Relaxed structures from a DFT study of these cases:
- tricarbonyl(trimethylenemethane)ruthenium adsorbed on hydroxylated rutile SnO2(110), with 4.7 terminal OH and 4.7 bridging OH per nm²
- the reaction O-H* + Ru(tmm)(CO)3 → O-Ru(CO)3(tmm·H)* (Ru(tmm)(CO)3 = tricarbonyl(trimethylenemethane)ruthenium) on hydroxylated rutile SnO2(110), with 4.7 terminal OH and 4.7 bridging OH per nm²
- the reaction Ru(tmm)(CO)3 → Ru(tmm)(CO)2* + CO (Ru(tmm)(CO)3 = tricarbonyl(trimethylenemethane)ruthenium) on hydroxylated rutile SnO2(110), with 4.7 terminal OH and 4.7 bridging OH per nm²

They can include metastable forms and reference structures, such as a clean host or a free molecule. Learned potentials proposed many of the starting structures, and made any amorphous part.

A slab (C7H30O111RuSn48), relaxed in r2SCAN+rVV10 with the first 90 atoms held:
197
Lattice="11.7086 0 0 4.0184 10.9974 0 0 0 35" pbc="T T F"
H 0.828 0.143 6.003
H 3.453 1.976 6.006
H 6.062 3.806 6
H 8.692 5.643 6.003
H 11.317 7.475 6.007
H 13.927 9.304 6.001
O 2.922 1.295 6.444
O 5.537 3.125 6.444
O 8.164 4.962 6.444
O 10.786 6.794 6.445
O 13.402 8.622 6.445
O 4.319 10.459 6.444
H 6.565 1.755 6.693
H 9.187 3.588 6.692
H 11.807 5.422 6.694
H 2.718 7.256 6.695
H 5.341 9.089 6.694
H 7.963 10.921 6.693
O 7.095 1.01 7.107
O 9.716 2.843 7.107
O 12.337 4.676 7.109
O 3.249 6.51 7.108
O 5.871 8.343 7.108
O 8.492 10.176 7.108
O 9.669 0.12 8.24
O 12.29 1.953 8.241
O 3.202 3.786 8.242
O 5.824 5.618 8.24
O 8.445 7.452 8.241
O 11.066 9.284 8.242
Sn 2.659 1.777 8.392
Sn 5.279 3.61 8.392
Sn 7.901 5.443 8.391
Sn 10.522 7.275 8.392
Sn 13.143 9.109 8.392
Sn 4.056 10.942 8.392
Sn 8.5 1.793 8.464
Sn 11.122 3.626 8.466
Sn 2.034 5.459 8.466
Sn 4.655 7.292 8.465
Sn 7.277 9.125 8.466
Sn 9.898 10.958 8.466
O 4.719 1.633 8.638
O 7.339 3.466 8.635
O 9.961 5.299 8.638
O 12.582 7.132 8.638
O 3.494 8.965 8.635
O 6.116 10.798 8.637
O 7.262 0.776 9.745
O 9.883 2.609 9.745
O 12.504 4.442 9.746
O 3.417 6.274 9.746
O 6.038 8.107 9.745
O 8.659 9.94 9.746
O 11.658 0.071 10.449
O 2.571 1.904 10.45
O 5.192 3.738 10.449
O 7.813 5.57 10.449
O 10.434 7.403 10.45
O 13.056 9.236 10.45
Sn 1.314 0.911 11.747
O 5.114 1.058 11.712
Sn 3.936 2.744 11.747
O 7.735 2.891 11.712
Sn 6.556 4.577 11.747
O 10.356 4.724 11.713
Sn 9.178 6.41 11.747
O 12.977 6.557 11.713
Sn 11.799 8.243 11.747
O 3.89 8.39 11.713
Sn 14.42 10.076 11.748
O 6.511 10.223 11.714
Sn 7.173 0.904 11.802
Sn 9.794 2.737 11.802
Sn 12.415 4.57 11.802
Sn 3.328 6.403 11.802
Sn 5.949 8.236 11.802
Sn 8.57 10.069 11.802
O 9.226 0.759 11.857
O 11.847 2.592 11.857
O 2.76 4.425 11.858
O 5.381 6.258 11.858
O 8.002 8.091 11.858
O 10.623 9.924 11.857
O 2.657 1.782 13.054
O 5.278 3.615 13.054
O 7.899 5.448 13.054
O 10.52 7.28 13.054
O 13.141 9.114 13.054
O 4.054 10.947 13.054
O 5.897 8.305 13.844
O 7.127 0.971 13.864
O 9.754 2.805 13.866
O 12.368 4.632 13.87
O 3.267 6.461 13.857
O 8.535 10.149 13.855
Sn 11.697 0.015 15.097
O 9.643 0.16 15.105
Sn 2.612 1.848 15.099
O 12.266 1.994 15.111
Sn 5.234 3.68 15.099
O 3.179 3.828 15.107
Sn 7.854 5.514 15.095
O 5.796 5.664 15.09
Sn 4.61 7.337 15.121
Sn 10.476 7.344 15.099
O 8.419 7.498 15.085
Sn 7.252 9.183 15.11
Sn 13.093 9.179 15.101
O 11.036 9.328 15.1
Sn 5.849 0.014 15.166
O 4.67 1.695 15.232
Sn 8.47 1.846 15.154
O 7.29 3.53 15.235
Sn 11.09 3.678 15.179
O 9.91 5.362 15.231
Sn 13.704 5.506 15.171
O 12.532 7.195 15.235
O 3.444 9.026 15.227
O 6.066 10.858 15.228
O 5.977 8.214 16.424
O 7.2 0.864 16.492
O 9.823 2.674 16.493
O 12.456 4.534 16.51
O 3.363 6.378 16.488
O 8.565 10.033 16.491
O 11.636 0.103 17.202
O 2.55 1.93 17.2
O 5.16 3.784 17.196
O 7.768 5.641 17.186
O 10.394 7.465 17.192
O 13.016 9.288 17.202
O 10.311 4.773 18.309
O 5.05 1.1 18.425
O 7.688 2.934 18.403
Sn 9.164 6.434 18.449
O 12.97 6.631 18.427
Sn 5.916 8.27 18.408
O 3.878 8.472 18.427
Sn 1.272 0.972 18.461
Sn 7.123 0.954 18.525
Sn 3.902 2.8 18.461
Sn 9.758 2.802 18.535
Sn 6.541 4.612 18.45
Sn 3.304 6.462 18.528
Sn 11.766 8.278 18.474
Sn 8.53 10.101 18.529
Sn 14.372 10.133 18.457
Sn 12.375 4.642 18.564
O 6.455 10.251 18.569
O 11.831 2.629 18.706
O 5.384 6.296 18.683
O 7.958 8.109 18.745
O 10.589 9.941 18.708
O 9.192 0.8 18.781
O 2.75 4.472 18.753
O 2.673 1.75 19.871
O 5.3 3.604 19.865
O 7.93 5.41 19.856
O 10.542 7.228 19.857
O 13.16 9.106 19.873
O 4.031 10.968 19.882
H 3.194 0.998 20.229
H 5.809 2.888 20.305
H 8.459 4.672 20.268
H 11.076 6.469 20.251
H 13.679 8.39 20.305
H 4.537 10.252 20.3
O 6.713 1.192 20.549
O 9.598 3.331 20.516
O 12.043 5.075 20.522
O 3.304 6.992 20.555
H 5.256 0.067 20.682
O 5.498 8.4 20.656
O 8.442 10.533 20.681
H 11.408 4.416 20.847
H 4.675 7.793 20.762
H 7.492 7.927 20.878
H 7.497 0.979 21.066
H 9.333 2.588 21.067
H 2.994 6.27 21.115
C 6.583 7.963 21.479
H 6.383 6.937 21.809
H 5.183 10.132 22.41
C 3.81 1.579 22.618
O 3.665 2.706 22.674
C 6.809 8.776 22.718
H 8.687 7.776 22.941
Ru 8.145 10.669 22.871
C 10.053 10.74 23.011
C 5.983 9.851 23.082
O 11.17 10.726 23.242
C 8.013 8.489 23.409
H 5.805 10.084 24.123
H 8.035 8.484 24.491
C 8.015 10.956 24.693
O 3.932 0.151 25.82

A slab (C7H30O111RuSn48), relaxed in r2SCAN+rVV10 with the first 90 atoms held:
197
Lattice="11.7086 0 0 4.0184 10.9974 0 0 0 35" pbc="T T F"
H 0.828 0.143 6.003
H 3.453 1.976 6.006
H 6.062 3.806 6
H 8.692 5.643 6.003
H 11.317 7.475 6.007
H 13.927 9.304 6.001
O 2.922 1.295 6.444
O 5.537 3.125 6.444
O 8.164 4.962 6.444
O 10.786 6.794 6.445
O 13.402 8.622 6.445
O 4.319 10.459 6.444
H 6.565 1.755 6.693
H 9.187 3.588 6.692
H 11.807 5.422 6.694
H 2.718 7.256 6.695
H 5.341 9.089 6.694
H 7.963 10.921 6.693
O 7.095 1.01 7.107
O 9.716 2.843 7.107
O 12.337 4.676 7.109
O 3.249 6.51 7.108
O 5.871 8.343 7.108
O 8.492 10.176 7.108
O 9.669 0.12 8.24
O 12.29 1.953 8.241
O 3.202 3.786 8.242
O 5.824 5.618 8.24
O 8.445 7.452 8.241
O 11.066 9.284 8.242
Sn 2.659 1.777 8.392
Sn 5.279 3.61 8.392
Sn 7.901 5.443 8.391
Sn 10.522 7.275 8.392
Sn 13.143 9.109 8.392
Sn 4.056 10.942 8.392
Sn 8.5 1.793 8.464
Sn 11.122 3.626 8.466
Sn 2.034 5.459 8.466
Sn 4.655 7.292 8.465
Sn 7.277 9.125 8.466
Sn 9.898 10.958 8.466
O 4.719 1.633 8.638
O 7.339 3.466 8.635
O 9.961 5.299 8.638
O 12.582 7.132 8.638
O 3.494 8.965 8.635
O 6.116 10.798 8.637
O 7.262 0.776 9.745
O 9.883 2.609 9.745
O 12.504 4.442 9.746
O 3.417 6.274 9.746
O 6.038 8.107 9.745
O 8.659 9.94 9.746
O 11.658 0.071 10.449
O 2.571 1.904 10.45
O 5.192 3.738 10.449
O 7.813 5.57 10.449
O 10.434 7.403 10.45
O 13.056 9.236 10.45
Sn 1.314 0.911 11.747
O 5.114 1.058 11.712
Sn 3.936 2.744 11.747
O 7.735 2.891 11.712
Sn 6.556 4.577 11.747
O 10.356 4.724 11.713
Sn 9.178 6.41 11.747
O 12.977 6.557 11.713
Sn 11.799 8.243 11.747
O 3.89 8.39 11.713
Sn 14.42 10.076 11.748
O 6.511 10.223 11.714
Sn 7.173 0.904 11.802
Sn 9.794 2.737 11.802
Sn 12.415 4.57 11.802
Sn 3.328 6.403 11.802
Sn 5.949 8.236 11.802
Sn 8.57 10.069 11.802
O 9.226 0.759 11.857
O 11.847 2.592 11.857
O 2.76 4.425 11.858
O 5.381 6.258 11.858
O 8.002 8.091 11.858
O 10.623 9.924 11.857
O 2.657 1.782 13.054
O 5.278 3.615 13.054
O 7.899 5.448 13.054
O 10.52 7.28 13.054
O 13.141 9.114 13.054
O 4.054 10.947 13.054
O 7.123 0.977 13.848
O 9.745 2.81 13.848
O 12.365 4.641 13.849
O 3.277 6.475 13.849
O 5.897 8.308 13.847
O 8.52 10.142 13.846
O 9.642 0.165 15.042
O 12.262 1.998 15.045
O 3.177 3.832 15.046
O 5.796 5.664 15.043
O 8.416 7.496 15.044
O 11.04 9.331 15.043
Sn 11.694 0.02 15.099
Sn 2.607 1.854 15.098
Sn 5.229 3.686 15.101
Sn 7.849 5.518 15.101
Sn 10.47 7.352 15.099
Sn 13.092 9.185 15.1
Sn 5.846 0.014 15.154
O 4.667 1.7 15.189
Sn 8.467 1.846 15.153
O 7.288 3.532 15.192
Sn 11.086 3.679 15.158
O 9.907 5.364 15.191
Sn 13.708 5.513 15.158
O 12.53 7.198 15.189
Sn 4.619 7.344 15.155
O 3.442 9.031 15.19
Sn 7.241 9.177 15.152
O 6.063 10.864 15.19
O 8.609 10.013 16.445
O 7.212 0.855 16.453
O 9.828 2.682 16.456
O 12.453 4.516 16.454
O 3.366 6.352 16.457
O 5.985 8.181 16.451
O 11.603 0.146 17.155
O 2.519 1.984 17.152
O 5.146 3.814 17.159
O 7.757 5.641 17.159
O 10.383 7.477 17.151
O 13.006 9.314 17.155
O 5.057 1.121 18.248
O 7.686 2.952 18.294
O 10.303 4.785 18.256
O 12.925 6.62 18.258
O 3.842 8.453 18.276
O 6.463 10.286 18.252
Sn 1.284 0.96 18.428
Sn 3.901 2.796 18.433
Sn 6.522 4.628 18.445
Sn 9.146 6.458 18.432
Sn 11.765 8.292 18.432
Sn 14.388 10.125 18.438
Sn 7.118 0.976 18.509
Sn 9.747 2.81 18.516
Sn 12.364 4.644 18.511
Sn 3.275 6.478 18.519
Sn 5.902 8.307 18.508
Sn 8.52 10.139 18.499
O 10.596 9.964 18.647
O 9.198 0.803 18.684
O 11.824 2.631 18.657
O 2.734 4.469 18.661
O 5.353 6.302 18.676
O 7.977 8.132 18.652
O 2.687 1.743 19.791
O 5.306 3.572 19.797
O 7.929 5.415 19.798
O 10.541 7.251 19.784
O 13.17 9.078 19.789
O 4.1 10.901 19.79
H 3.22 0.998 20.2
H 5.83 2.821 20.209
H 8.459 4.677 20.221
H 11.071 6.524 20.225
H 13.698 8.328 20.205
H 4.639 10.151 20.195
O 5.68 8.836 20.447
O 6.793 1.396 20.463
O 9.537 3.331 20.462
O 12.107 5.121 20.456
O 2.982 6.961 20.464
O 8.275 10.63 20.451
H 6.165 0.742 20.81
H 11.546 4.455 20.882
H 2.424 6.291 20.887
H 7.745 9.952 20.895
H 9.138 2.625 20.989
H 5.225 8.16 20.968
H 8.859 0.361 21.48
H 10.639 0.679 21.833
C 9.643 0.496 22.216
O 11.904 7.847 22.417
C 12.538 8.638 22.949
H 7.207 0.451 23.284
O 4.58 8.636 23.257
C 9.292 0.991 23.511
C 3.568 9.122 23.482
Ru 13.597 9.953 23.846
C 8.017 0.564 23.995
H 11.36 1.17 24.14
C 10.35 0.968 24.473
H 7.734 0.807 25.011
H 10.127 1.223 25.502
C 13.368 9.244 25.607
O 13.223 8.856 26.673

A slab (H24O108Sn48), relaxed in r2SCAN+rVV10 with the first 90 atoms held:
180
Lattice="11.7086 0 0 4.0184 10.9974 0 0 0 35" pbc="T T F"
H 0.828 0.143 6.003
H 3.453 1.976 6.006
H 6.062 3.806 6
H 8.692 5.643 6.003
H 11.317 7.475 6.007
H 13.927 9.304 6.001
O 2.922 1.295 6.444
O 5.537 3.125 6.444
O 8.164 4.962 6.444
O 10.786 6.794 6.445
O 13.402 8.622 6.445
O 4.319 10.459 6.444
H 6.565 1.755 6.693
H 9.187 3.588 6.692
H 11.807 5.422 6.694
H 2.718 7.256 6.695
H 5.341 9.089 6.694
H 7.963 10.921 6.693
O 7.095 1.01 7.107
O 9.716 2.843 7.107
O 12.337 4.676 7.109
O 3.249 6.51 7.108
O 5.871 8.343 7.108
O 8.492 10.176 7.108
O 9.669 0.12 8.24
O 12.29 1.953 8.241
O 3.202 3.786 8.242
O 5.824 5.618 8.24
O 8.445 7.452 8.241
O 11.066 9.284 8.242
Sn 2.659 1.777 8.392
Sn 5.279 3.61 8.392
Sn 7.901 5.443 8.391
Sn 10.522 7.275 8.392
Sn 13.143 9.109 8.392
Sn 4.056 10.942 8.392
Sn 8.5 1.793 8.464
Sn 11.122 3.626 8.466
Sn 2.034 5.459 8.466
Sn 4.655 7.292 8.465
Sn 7.277 9.125 8.466
Sn 9.898 10.958 8.466
O 4.719 1.633 8.638
O 7.339 3.466 8.635
O 9.961 5.299 8.638
O 12.582 7.132 8.638
O 3.494 8.965 8.635
O 6.116 10.798 8.637
O 7.262 0.776 9.745
O 9.883 2.609 9.745
O 12.504 4.442 9.746
O 3.417 6.274 9.746
O 6.038 8.107 9.745
O 8.659 9.94 9.746
O 11.658 0.071 10.449
O 2.571 1.904 10.45
O 5.192 3.738 10.449
O 7.813 5.57 10.449
O 10.434 7.403 10.45
O 13.056 9.236 10.45
Sn 1.314 0.911 11.747
O 5.114 1.058 11.712
Sn 3.936 2.744 11.747
O 7.735 2.891 11.712
Sn 6.556 4.577 11.747
O 10.356 4.724 11.713
Sn 9.178 6.41 11.747
O 12.977 6.557 11.713
Sn 11.799 8.243 11.747
O 3.89 8.39 11.713
Sn 14.42 10.076 11.748
O 6.511 10.223 11.714
Sn 7.173 0.904 11.802
Sn 9.794 2.737 11.802
Sn 12.415 4.57 11.802
Sn 3.328 6.403 11.802
Sn 5.949 8.236 11.802
Sn 8.57 10.069 11.802
O 9.226 0.759 11.857
O 11.847 2.592 11.857
O 2.76 4.425 11.858
O 5.381 6.258 11.858
O 8.002 8.091 11.858
O 10.623 9.924 11.857
O 2.657 1.782 13.054
O 5.278 3.615 13.054
O 7.899 5.448 13.054
O 10.52 7.28 13.054
O 13.141 9.114 13.054
O 4.054 10.947 13.054
O 7.121 0.982 13.848
O 9.739 2.813 13.849
O 12.359 4.632 13.843
O 3.28 6.471 13.838
O 5.911 8.311 13.845
O 8.516 10.144 13.849
O 9.643 0.17 15.031
O 3.174 3.83 15.041
O 5.8 5.664 15.038
O 11.036 9.331 15.033
Sn 11.689 0.014 15.115
Sn 2.605 1.851 15.101
O 12.258 1.991 15.056
Sn 5.229 3.686 15.101
Sn 7.852 5.518 15.102
Sn 13.703 5.508 15.132
Sn 4.629 7.348 15.129
Sn 10.476 7.355 15.109
O 8.421 7.497 15.057
Sn 13.092 9.187 15.099
Sn 5.846 0.014 15.153
O 4.664 1.701 15.195
Sn 8.466 1.846 15.159
O 7.287 3.533 15.195
Sn 11.083 3.674 15.154
O 9.911 5.367 15.203
O 12.533 7.192 15.172
O 3.447 9.025 15.176
Sn 7.244 9.179 15.162
O 6.06 10.861 15.201
O 12.459 4.508 16.442
O 3.376 6.344 16.416
O 7.209 0.854 16.452
O 9.83 2.693 16.46
O 5.979 8.173 16.454
O 8.606 10.021 16.452
O 13.015 9.309 17.13
O 11.584 0.111 17.183
O 2.51 1.985 17.158
O 5.134 3.828 17.159
O 7.757 5.65 17.163
O 10.414 7.483 17.171
O 12.939 6.601 18.231
O 5.062 1.127 18.262
O 7.68 2.957 18.264
O 10.321 4.792 18.298
O 3.852 8.422 18.324
O 6.454 10.28 18.258
Sn 1.267 0.95 18.43
Sn 3.904 2.789 18.435
Sn 6.525 4.624 18.445
Sn 3.276 6.467 18.436
Sn 9.157 6.469 18.429
Sn 7.126 0.974 18.512
Sn 9.741 2.812 18.521
Sn 12.373 4.637 18.492
Sn 5.908 8.303 18.512
Sn 11.8 8.32 18.473
Sn 8.518 10.147 18.509
Sn 14.348 10.097 18.503
O 7.98 8.133 18.645
O 9.197 0.818 18.666
O 11.824 2.64 18.673
O 2.752 4.479 18.668
O 5.33 6.29 18.718
O 10.581 9.978 18.655
O 2.678 1.743 19.787
O 5.307 3.57 19.799
O 7.933 5.419 19.793
O 10.541 7.254 19.803
O 13.194 9.015 19.766
O 4.086 10.915 19.814
H 3.211 0.996 20.199
H 5.839 2.819 20.207
H 8.462 4.671 20.207
H 11.063 6.528 20.234
H 4.611 10.189 20.247
H 13.968 7.782 20.353
O 6.858 1.472 20.46
O 9.463 3.295 20.466
O 12.237 5.174 20.458
O 2.778 6.894 20.502
O 5.729 8.806 20.469
O 8.235 10.624 20.455
H 13.797 6.235 20.756
H 6.35 0.783 20.912
H 8.916 2.618 20.889
H 7.668 9.952 20.863
H 11.832 4.481 20.996
H 5.388 8.081 21.005

A slab (C6H30O110RuSn48), relaxed in r2SCAN+rVV10 with the first 90 atoms held:
195
Lattice="11.7086 0 0 4.0184 10.9974 0 0 0 35" pbc="T T F"
H 0.828 0.143 6.003
H 3.453 1.976 6.006
H 6.062 3.806 6
H 8.692 5.643 6.003
H 11.317 7.475 6.007
H 13.927 9.304 6.001
O 2.922 1.295 6.444
O 5.537 3.125 6.444
O 8.164 4.962 6.444
O 10.786 6.794 6.445
O 13.402 8.622 6.445
O 4.319 10.459 6.444
H 6.565 1.755 6.693
H 9.187 3.588 6.692
H 11.807 5.422 6.694
H 2.718 7.256 6.695
H 5.341 9.089 6.694
H 7.963 10.921 6.693
O 7.095 1.01 7.107
O 9.716 2.843 7.107
O 12.337 4.676 7.109
O 3.249 6.51 7.108
O 5.871 8.343 7.108
O 8.492 10.176 7.108
O 9.669 0.12 8.24
O 12.29 1.953 8.241
O 3.202 3.786 8.242
O 5.824 5.618 8.24
O 8.445 7.452 8.241
O 11.066 9.284 8.242
Sn 2.659 1.777 8.392
Sn 5.279 3.61 8.392
Sn 7.901 5.443 8.391
Sn 10.522 7.275 8.392
Sn 13.143 9.109 8.392
Sn 4.056 10.942 8.392
Sn 8.5 1.793 8.464
Sn 11.122 3.626 8.466
Sn 2.034 5.459 8.466
Sn 4.655 7.292 8.465
Sn 7.277 9.125 8.466
Sn 9.898 10.958 8.466
O 4.719 1.633 8.638
O 7.339 3.466 8.635
O 9.961 5.299 8.638
O 12.582 7.132 8.638
O 3.494 8.965 8.635
O 6.116 10.798 8.637
O 7.262 0.776 9.745
O 9.883 2.609 9.745
O 12.504 4.442 9.746
O 3.417 6.274 9.746
O 6.038 8.107 9.745
O 8.659 9.94 9.746
O 11.658 0.071 10.449
O 2.571 1.904 10.45
O 5.192 3.738 10.449
O 7.813 5.57 10.449
O 10.434 7.403 10.45
O 13.056 9.236 10.45
Sn 1.314 0.911 11.747
O 5.114 1.058 11.712
Sn 3.936 2.744 11.747
O 7.735 2.891 11.712
Sn 6.556 4.577 11.747
O 10.356 4.724 11.713
Sn 9.178 6.41 11.747
O 12.977 6.557 11.713
Sn 11.799 8.243 11.747
O 3.89 8.39 11.713
Sn 14.42 10.076 11.748
O 6.511 10.223 11.714
Sn 7.173 0.904 11.802
Sn 9.794 2.737 11.802
Sn 12.415 4.57 11.802
Sn 3.328 6.403 11.802
Sn 5.949 8.236 11.802
Sn 8.57 10.069 11.802
O 9.226 0.759 11.857
O 11.847 2.592 11.857
O 2.76 4.425 11.858
O 5.381 6.258 11.858
O 8.002 8.091 11.858
O 10.623 9.924 11.857
O 2.657 1.782 13.054
O 5.278 3.615 13.054
O 7.899 5.448 13.054
O 10.52 7.28 13.054
O 13.141 9.114 13.054
O 4.054 10.947 13.054
O 7.126 0.977 13.85
O 9.743 2.806 13.848
O 12.366 4.642 13.848
O 3.276 6.474 13.848
O 5.899 8.308 13.846
O 8.521 10.142 13.847
O 9.64 0.164 15.047
O 12.266 1.997 15.049
O 3.176 3.831 15.044
O 5.795 5.662 15.045
O 8.418 7.499 15.044
O 11.04 9.329 15.042
Sn 11.694 0.02 15.098
Sn 2.609 1.853 15.101
Sn 5.229 3.684 15.103
Sn 7.849 5.518 15.098
Sn 4.619 7.343 15.149
Sn 10.471 7.351 15.099
Sn 13.092 9.183 15.1
Sn 5.848 0.013 15.15
O 4.667 1.697 15.194
Sn 8.464 1.846 15.164
O 7.287 3.531 15.187
Sn 11.087 3.679 15.152
O 9.909 5.366 15.19
Sn 13.709 5.511 15.158
O 12.53 7.197 15.189
O 3.442 9.03 15.189
Sn 7.243 9.179 15.151
O 6.065 10.864 15.188
O 9.836 2.682 16.449
O 5.984 8.182 16.442
O 7.198 0.849 16.463
O 12.455 4.513 16.451
O 3.367 6.353 16.456
O 8.611 10.023 16.451
O 11.609 0.139 17.153
O 2.534 1.976 17.162
O 5.14 3.801 17.161
O 7.759 5.647 17.15
O 10.383 7.486 17.155
O 13.001 9.309 17.157
O 7.684 2.956 18.228
O 6.461 10.286 18.244
O 5.058 1.108 18.349
O 10.309 4.787 18.252
O 12.927 6.617 18.256
O 3.847 8.455 18.28
Sn 1.278 0.962 18.426
Sn 6.528 4.625 18.435
Sn 9.148 6.454 18.429
Sn 11.768 8.288 18.437
Sn 14.387 10.124 18.437
Sn 7.13 0.981 18.526
Sn 3.904 2.796 18.455
Sn 9.741 2.812 18.507
Sn 12.365 4.641 18.509
Sn 3.277 6.475 18.518
Sn 5.9 8.303 18.491
Sn 8.523 10.129 18.504
O 9.207 0.799 18.64
O 7.977 8.124 18.632
O 11.819 2.635 18.653
O 2.733 4.466 18.663
O 5.357 6.303 18.662
O 10.591 9.965 18.699
O 2.657 1.762 19.804
O 5.309 3.592 19.796
O 7.935 5.41 19.788
O 10.551 7.238 19.793
O 13.175 9.071 19.792
O 4.079 10.921 19.791
H 5.841 2.873 20.245
H 8.469 4.66 20.2
H 11.083 6.489 20.208
H 13.705 8.323 20.211
H 4.602 10.194 20.228
H 3.147 1.026 20.255
O 9.458 3.297 20.446
O 5.725 8.84 20.444
O 6.982 1.548 20.45
O 12.102 5.139 20.452
O 3.002 6.965 20.456
O 8.038 10.434 20.473
H 7.306 9.805 20.646
H 8.867 2.639 20.848
H 11.601 4.455 20.919
H 2.483 6.283 20.907
H 5.344 8.146 20.998
H 6.643 0.858 21.052
H 11.099 9.51 21.446
H 9.249 7.956 21.956
C 10.886 10.031 22.373
Ru 8.731 10.678 22.597
C 4.896 1.547 22.706
H 11.644 10.731 22.707
O 5.038 2.677 22.895
C 9.1 8.473 22.898
C 6.97 10.678 23.262
C 10.114 9.352 23.368
H 8.436 8.005 23.614
O 5.925 10.649 23.745
C 9.707 10.197 24.464
H 10.4 10.952 24.817
H 9.048 9.785 25.217

A slab (C7H30O111RuSn48), relaxed in r2SCAN+rVV10 with the first 90 atoms held:
197
Lattice="11.7086 0 0 4.0184 10.9974 0 0 0 35" pbc="T T F"
H 0.828 0.143 6.003
H 3.453 1.976 6.006
H 6.062 3.806 6
H 8.692 5.643 6.003
H 11.317 7.475 6.007
H 13.927 9.304 6.001
O 2.922 1.295 6.444
O 5.537 3.125 6.444
O 8.164 4.962 6.444
O 10.786 6.794 6.445
O 13.402 8.622 6.445
O 4.319 10.459 6.444
H 6.565 1.755 6.693
H 9.187 3.588 6.692
H 11.807 5.422 6.694
H 2.718 7.256 6.695
H 5.341 9.089 6.694
H 7.963 10.921 6.693
O 7.095 1.01 7.107
O 9.716 2.843 7.107
O 12.337 4.676 7.109
O 3.249 6.51 7.108
O 5.871 8.343 7.108
O 8.492 10.176 7.108
O 9.669 0.12 8.24
O 12.29 1.953 8.241
O 3.202 3.786 8.242
O 5.824 5.619 8.24
O 8.445 7.452 8.241
O 11.066 9.284 8.242
Sn 2.659 1.777 8.392
Sn 5.279 3.61 8.392
Sn 7.901 5.443 8.391
Sn 10.522 7.275 8.392
Sn 13.143 9.109 8.392
Sn 4.056 10.942 8.392
Sn 8.5 1.793 8.464
Sn 11.122 3.626 8.466
Sn 2.034 5.459 8.466
Sn 4.655 7.292 8.465
Sn 7.277 9.125 8.466
Sn 9.898 10.958 8.466
O 4.719 1.633 8.638
O 7.339 3.466 8.635
O 9.961 5.299 8.638
O 12.582 7.132 8.639
O 3.494 8.965 8.635
O 6.116 10.798 8.637
O 7.262 0.776 9.745
O 9.883 2.609 9.745
O 12.504 4.442 9.746
O 3.417 6.274 9.745
O 6.038 8.107 9.745
O 8.659 9.94 9.746
O 11.658 0.071 10.449
O 2.571 1.904 10.45
O 5.192 3.738 10.449
O 7.813 5.571 10.449
O 10.434 7.403 10.45
O 13.055 9.236 10.45
Sn 1.314 0.911 11.747
O 5.114 1.058 11.712
Sn 3.936 2.744 11.747
O 7.735 2.891 11.712
Sn 6.556 4.577 11.747
O 10.356 4.724 11.713
Sn 9.178 6.41 11.747
O 12.977 6.557 11.713
Sn 11.799 8.243 11.747
O 3.89 8.39 11.713
Sn 14.42 10.076 11.748
O 6.511 10.223 11.714
Sn 7.173 0.905 11.802
Sn 9.794 2.737 11.802
Sn 12.415 4.57 11.802
Sn 3.328 6.403 11.802
Sn 5.949 8.236 11.802
Sn 8.57 10.069 11.802
O 9.226 0.759 11.857
O 11.847 2.592 11.857
O 2.76 4.425 11.857
O 5.381 6.258 11.858
O 8.002 8.091 11.858
O 10.623 9.924 11.857
O 2.657 1.782 13.054
O 5.278 3.615 13.054
O 7.899 5.448 13.054
O 10.52 7.281 13.055
O 13.141 9.114 13.055
O 4.054 10.947 13.054
O 3.277 6.474 13.849
O 5.899 8.309 13.849
O 7.123 0.973 13.852
O 9.746 2.808 13.852
O 12.363 4.639 13.852
O 8.523 10.142 13.853
O 8.418 7.497 15.049
Sn 11.697 0.02 15.1
O 9.644 0.163 15.06
Sn 2.608 1.851 15.101
O 12.264 1.997 15.057
Sn 5.229 3.685 15.097
O 3.174 3.829 15.056
Sn 7.851 5.518 15.098
O 5.796 5.666 15.052
Sn 4.622 7.346 15.148
Sn 10.471 7.35 15.099
Sn 7.245 9.178 15.148
Sn 13.091 9.183 15.097
O 11.036 9.329 15.058
Sn 5.844 0.014 15.163
O 4.666 1.699 15.196
Sn 8.466 1.846 15.155
O 7.287 3.533 15.198
Sn 11.087 3.678 15.162
O 9.909 5.364 15.197
Sn 13.705 5.51 15.15
O 12.529 7.197 15.198
O 3.444 9.03 15.198
O 6.064 10.862 15.204
O 3.361 6.356 16.448
O 7.212 0.851 16.457
O 9.834 2.679 16.459
O 12.455 4.521 16.464
O 5.985 8.195 16.457
O 8.59 10.019 16.468
O 11.625 0.135 17.17
O 2.523 1.961 17.168
O 5.138 3.813 17.155
O 7.761 5.656 17.158
O 10.379 7.476 17.162
O 13.011 9.296 17.159
O 5.06 1.122 18.254
O 7.688 2.952 18.262
O 10.308 4.783 18.264
O 12.936 6.622 18.297
O 3.849 8.457 18.289
Sn 3.907 2.795 18.437
Sn 6.529 4.618 18.428
Sn 9.15 6.451 18.439
Sn 11.764 8.29 18.438
Sn 14.38 10.129 18.427
O 6.452 10.268 18.394
Sn 1.28 0.965 18.454
Sn 7.122 0.978 18.511
Sn 9.744 2.809 18.515
Sn 12.364 4.641 18.523
Sn 3.279 6.466 18.489
Sn 5.906 8.289 18.504
Sn 8.531 10.145 18.523
O 5.355 6.291 18.645
O 10.605 9.963 18.648
O 9.199 0.801 18.663
O 11.822 2.631 18.672
O 2.736 4.469 18.674
O 7.97 8.134 18.704
O 2.685 1.762 19.807
O 5.312 3.579 19.795
O 7.924 5.41 19.787
O 10.551 7.242 19.8
O 13.164 9.09 19.8
O 4.054 10.925 19.819
H 5.847 2.831 20.207
H 8.448 4.679 20.231
H 11.08 6.495 20.218
H 13.684 8.358 20.229
H 3.211 1.046 20.255
H 4.541 10.185 20.251
O 6.843 1.457 20.455
O 9.492 3.299 20.46
O 12.086 5.122 20.466
O 3.106 6.991 20.454
O 5.426 8.535 20.527
O 8.392 10.684 20.469
H 4.647 7.94 20.616
H 6.252 0.797 20.85
H 8.981 2.621 20.923
H 11.536 4.45 20.897
H 2.707 6.294 20.992
H 7.922 7.883 21.04
H 8.138 9.959 21.057
H 5.905 6.26 21.508
C 8.007 7.893 22.129
C 6.204 6.419 22.547
H 8.939 8.347 22.464
C 6.199 10.527 22.624
O 2.288 0.664 22.719
Ru 5.994 8.597 22.663
C 7.645 6.613 22.757
C 4.108 8.539 23.106
H 5.701 5.732 23.224
O 14.732 8.427 23.445
C 8.414 5.925 23.633
H 9.436 6.223 23.832
H 8.023 5.065 24.163
C 6.474 8.563 24.451
O 6.773 8.543 25.555
